triclinic TlC$_3$H$_2$Se (space group P$\bar{1}$) was studied in r2SCAN meta-GGA, where its vibrational frequency with the highest IR intensity equals 1015 cm^-1, its integrated intensity of the strongest infrared absorption band equals 91.4 km/mol, its sum of IR intensities equals 588 km/mol and its frequency of the highest polar LO mode equals 3170 cm^-1. Valence-band holes in tetragonal ordered Sn$_{0.25}$Ge$_{0.25}$Si$_{0.5}$ (space group I$\bar{4}$2d) was studied in r2SCAN+SOC (remark: The undoped crystal's own electrons and holes change the coefficient by 10 μV/K or more up to 10¹⁹ per cm³ at 900 K, and the second set's often at heavier doping and lower temperature too. Those values hang on the gap, and on giving electrons and holes the same relaxation time. r2SCAN usually makes a gap too narrow. HSE06 gives these bands a gap of 0.97 eV), where its maximum PF/τ at 300 K equals 7.9 ×10¹⁰ W/(m K² s), its maximum PF/τ at 600 K equals 28 ×10¹⁰ W/(m K² s) and its maximum PF/τ at 900 K equals 57 ×10¹⁰ W/(m K² s). Within r2SCAN meta-GGA, orthorhombic TiPtSi (space group Pnma) is found to have a dω/dP of the highest-frequency phonon of 3.7 cm-1/GPa, a γ$_i$ of the highest-frequency mode of 1.67, a minimum phonon Gruneisen parameter with a low-frequency cutoff of 50 cm-1 of 1.46 and a bulk modulus (K) of 203 GPa. double perovskite strontium nickel tungstate (space group I4/m) was studied in r2SCAN+U and HSE06, where its frequency of the highest polar LO mode equals 768 cm^-1.